Simulation summary

* amorphous Al2O3 with 7.2 OH per nm², reaction [C4H10O3P]* + Mo(cht)(CO)3 → [C4H10O3P]Mo(cht)(CO)2* + CO (Mo(cht)(CO)3 = tricarbonyl(cycloheptatriene)molybdenum) at a full inhibitor layer of butylphosphonic acid (bound by BuPO3H2 + OH* → PC4H10O3* + H2O; 5.4 per nm²), less one molecule per cell,, 1.11 nm² cell, gas at 10 Pa: transition-state theory on rev-vdW-DF2//r²SCAN+rVV10 (remark: not checked against measurements; one patch of a glass that a learned potential made; the reference layer relaxed to a lower form; the separated products may be too high; the slab has a lower form; with estimated vibrations) Arrhenius-form activation energy for release of the gaseous product from the surface at 250 °C 0.40 eV, log10(k_des/s⁻¹) of the gaseous product at 250 °C 12.0
* β-Si3N4(0001) surface terminated with 6.0 OH nm⁻² and 6.0 NH nm⁻², reaction O-H* + HfCp2Me2 → O-Hf(C5H5)2Me* + CH4 (HfCp2Me2 = bis(cyclopentadienyl)dimethylhafnium), at a gas pressure of 10 Pa, in a 1.50 nm² simulation cell: transition-state theory on r²SCAN+rVV10 (remark: not checked against measurements; the slab has a lower form) Arrhenius-form activation energy for release of the gaseous product from the surface at 250 °C 0.09 eV, base-10 logarithm of the Arrhenius A factor for release of the gaseous product from the surface, in s⁻¹, at 250 °C 13.2, log10(k_des/s⁻¹) of the gaseous product at 250 °C 12.4
* α-cristobalite SiO2(101) with 4.9 NH2 per nm², reaction NH2* + aniline → NHPh* + NH3, 1.63 nm² cell, gas at 10 Pa: transition-state theory on ωB97M-V//r²SCAN+rVV10 (remark: not checked against measurements; the slab has a lower form; the surface is metastable, as it has a lower form) Arrhenius-form activation energy for release of the gaseous product from the surface at 250 °C 0.30 eV, log10(k_des/s⁻¹) of the gaseous product at 250 °C 12.2